| formula | case | theory | remark | result |
|---|---|---|---|---|
| β-Si3N4(0001) with NH2 and NH coverages of 6.0 and 6.0 nm⁻² | band of the symmetric C-H stretch of CH3 bonded to N (2 modes per cell) at the reacting site after the step N-Hf(NH2)(NMe2)2* + NH3 → N-Hf(NH2)2(NMe2)* + HNMe2 (earlier: Hf(NMe2)4 binds at N-H and loses NMe2 as HNMe2, then NH3 replaces the grafted group's NMe2 with NH2, releasing HNMe2), cell area 1.5 nm² | GGA-PBEsol | not checked against measurements; another conformer than in r2SCAN+rVV10; the product may have lower forms | infrared intensity (per cell, field normal to the surface) 35 km/mol |
| amorphous SiO2 surface with 4.1 OH groups per nm² | band of the skeletal bend at C bonded to three C and Ru (mixed with the antisymmetric Ru-C stretch of CH bonded to two C and Ru; one mode per cell) at the reacting site before the step O-H* + O-Ru(EtCp)* → (O)2Ru* + EtCpH (earlier: Ru(EtCp)(dmpd) binds at O-H and loses dmpd as Hdmpd; dmpd = 2,4-dimethylpentadienyl), cell area 1.5 nm² | r2SCAN+rVV10 | not checked against measurements; one small patch, and a learned potential made the glass | infrared intensity (per cell, field normal to the surface) 0.0 km/mol |
| Si(100)-(2×1), with one H on each dimer atom | band of the antisymmetric C-H stretch of CH3 bonded to C (12 modes per cell) at the reacting site after the step Si-H* + Hf(NEt2)4 → Si-Hf(NEt2)3* + HNEt2, 1.2 nm² cell | GGA-PBEsol | not checked against measurements; the product may have lower forms | infrared intensity (per cell, field normal to the surface) 38 km/mol |
| adsorbate-free Ru(0001) | band of the C-O stretch of CO bonded to W (the higher in wavenumber of 2 such; one mode per cell) at the reacting site before the step W(CO)5* → W(CO)4* + CO* (earlier: W(CO)6 dissociates at its bond to CO), cell area 1.0 nm² | rev-vdW-DF2 | not checked against measurements | infrared intensity (per cell, field normal to the surface) 660 km/mol |
| amorphous InGaZnO4 with 6.9 OH per nm² | band of the C-C stretch of CH3 bonded to C (mixed with the rock of CH3 bonded to C; the higher in wavenumber of 2 such; one mode per cell) at the reacting site after the step O-AlMe(OiPr)* + H2O → O-Al(OH)(OiPr)* + CH4 (earlier: AlMe2(OiPr) monomer binds at O-H and loses Me as CH4), 1.2 nm² cell | GGA-PBEsol | not checked against measurements; one small patch, and a learned potential made the glass; the product may have lower forms; rough, from few k-points | infrared intensity (per cell, summed over both in-plane directions) 9.7 km/mol |
| hydroxylated monoclinic HfO2(-111), with 2.3 terminal OH and 2.3 bridging OH per nm² | band of the torsion of OH bonded to Hf (mixed with the Hf-O stretch of OH bonded to Hf; one mode per cell) at the reacting site before the step O-H* + AlEt3 → O-AlEt2* + C2H6, 1.3 nm² cell | rev-vdW-DF2 | not checked against measurements | infrared intensity (per cell, field normal to the surface) 44 km/mol |
| adsorbate-free Mo(110) | band of the symmetric Mo-C stretch of CH3 bonded to three Mo (one mode per cell) at the reacting site after the step AlMe3 → AlMe2* + Me*, cell area 1.1 nm² | GGA-PBEsol | not checked against measurements; the product may have lower forms | infrared intensity (per cell, field normal to the surface) 0.1 km/mol |
| diamond(111) with one C–H bond at each surface C atom | band of the rock of CH3 bonded to N (mixed with the antisymmetric Hf-N stretch of N bonded to two C and Hf; the 4th highest in wavenumber of 4 such; 3 modes per cell) at the reacting site after the step C-H* + Hf(NMe2)4 → C-Hf(NMe2)3* + HNMe2, cell area 0.9 nm² | GGA-PBEsol | not checked against measurements; the product may have lower forms; rough, from few k-points | infrared intensity (per cell, summed over both in-plane directions) 120 km/mol |
| adsorbate-free Rh(111) | band of the symmetric Ti-Cl stretch of Cl bonded to Rh and Ti (one mode per cell) at the reacting site before the step TiCl3* → TiCl2* + Cl* (earlier: TiCl4 dissociates at its bond to Cl), cell area 1.0 nm² | r2SCAN+rVV10 | not checked against measurements | infrared intensity (per cell, field normal to the surface) 15 km/mol |